Calculated properties

formula	space group	method	E_form [eV per atom]
Zn2Ti3O8	R-3m, #166	r²SCAN	-2.7
Hf3Ir3Ge2Si	P-62m, #189	GGA-PBEsol	-1.0
CaPd3C	Pm-3m, #221	r²SCAN	-0.2
K2AgCoF6	R-3, #148	r²SCAN+rVV10	-2.4